We ran SCAN on InGa2AlSb4 [R3m] and found that its formation energy is -0.15 eV/atom.